DFT results

At the RPBE//r²SCAN+rVV10 level, the ligand transfer O* + Hacnac → O-H* + acnac* (acnac = 4-iminopent-2-en-2-olate), which hands acnac to a top Si atom (originally bonded to 4 O) on a-SiO2 carrying 1.4 free OH nm⁻² (1.45 nm² cell) (remark: not checked against measurements; a higher saddle may lie on the way; another Si also takes a fifth neighbour, which the equation doesn't show; one patch of a glass that a learned potential made; the barrier may be largely the molecule's release from another site; the site is in a strained three-membered ring; the surface is metastable, as it has a lower form) shows an E(TS) − E(adsorbed state) of 1.87 eV, a TS energy relative to separated reactants of 0.98 eV and a reverse activation energy of 0.71 eV.